First-principles data

Calculations on HfSnSe4 (space group P2/m) (on the lattice of HfTiSe4) with r2SCAN+D3(BJ) yield an average nearest-neighbor distance of 2.647 Å and a mean Sn-site bond distance (CN = 6) of 2.671 Å.

Calculations on Si5C (space group P-6m2) (-3% uniaxial strain along [1-100]) with SCAN yield a N(E) within ~0.4 eV of EF of 0.110 states/eV per atom.

With hybrid DFT (HSE06), we obtain for LiNbPtCd intermetallic (space group F-43m, no. 216) (keeping the LiNbPtZn lattice) a calculated smallest valence-to-conduction band gap at the same k-point of 1.411 eV.

Calculations on lutetium oxysulfide (space group P-3m1, no. 164) (keeping the Sc2O2S lattice) with HSE06+BSE yield a BSE refractive index at 589 nm of 2.359.